Simulation summary

Task: estimate the r2SCAN+rVV10 result for a free-standing (001) slab of monoclinic (P21/c) HfO2 with 6 cation layers (1 Ba_Hf and 1 V_O in a bare 2×1 cell of 53 Å², dopants in the first subsurface cation layer) (remark: this method missed its lab check).
Answer: Ba segregation energy, middle-of-film reference, negative if energetically favored -1.425 eV per Ba